| compound | symmetry | method | result |
|---|---|---|---|
| Ba2Au5Ga2 | P4/mmm | r²SCAN | volume-normalized absorption cross section of a small nanosphere in water (400–700 nm) 22 μm²/μm³; volume-normalized absorption cross section of a small nanosphere in water (700–1350 nm) 8.0 μm²/μm³ |
| C15H11BF2N2 | C2/c | r2SCAN+rVV10 | electric field gradient Vzz at B 0.148 ×10²¹ V/m²; asymmetry parameter of the electric field gradient at B 0.97; size of the B NMR quadrupolar coupling CQ 0.145 MHz; highest-frequency B NQR line 0.083 MHz; electric field gradient Vzz at N 3.75 ×10²¹ V/m²; asymmetry parameter of the electric field gradient at N 0.30 |
| YMg30CoO32 | P4/mmm | r2SCAN+U | separation of the two highest valence bands in the VBM spin channel 0.00 eV; magnitude of the VBM offset between spin channels 0.83 eV |
| Mg4TiIn5 | P4/mmm | r²SCAN | volume dependence of the magnetic moment, ∂ln m/∂ln V 1.64; bulk modulus B 54.4 GPa |
| SrIn2Ga2 | I4/mmm | r²SCAN | optical dielectric constant (real part, 633 nm) 0.43; ε″(633 nm) 30 |
| ZrTi2Sb | Cmcm | r²SCAN | magnetization M 0.00 μB per atom |
| Sc4InAlN2 | P-6m2 | r²SCAN | minimum scandium–nitrogen bond distance d_min 2.21 Å; minimum scandium–aluminum bond distance d_min 3.03 Å; minimum scandium–indium bond distance d_min 3.14 Å |
| Lu(CH3ON)2(HCO2)3 | C2 | r²SCAN | elastic constant C11 81.6 GPa; elastic constant C12 33.3 GPa; elastic constant C13 31.3 GPa; elastic constant C22 47.3 GPa; elastic constant C23 27.1 GPa; elastic constant C33 70.4 GPa |
| C8H16HgMnN12S8 | I-4 | r2SCAN+rVV10 | E_VBM − E_VBM(opposite spin) 0.45 eV; energy of the other spin channel's band edge above the conduction band minimum 0.01 eV |
| YScNb2Ge2 | P4mm | r²SCAN | minimum niobium–germanium bond distance d_min 2.77 Å; minimum scandium–germanium bond distance d_min 2.89 Å; minimum yttrium–germanium bond distance d_min 2.93 Å |
| Ba5WN5 | C2/m | r2SCAN+rVV10 | minimum tungsten–nitrogen bond distance d_min 1.87 Å; minimum barium–nitrogen bond distance d_min 2.65 Å |
| Sr5(BO3)3Br | C222_1 | r²SCAN | average Bader volume of Sr 17.0 Å³; average Bader volume of B 1.6 Å³; average Bader volume of O 16.2 Å³; average Bader volume of Br 33.6 Å³ |